DFT results

According to PBEsol on r2SCAN geometries, Li on Al's site in Ti2AlC (space group P63/mmc) (remark: not checked against measurements; a structure wasn't relaxed in its final electronic state) has a solution energy of Li relative to bulk Li and bulk Al of 1.82 eV.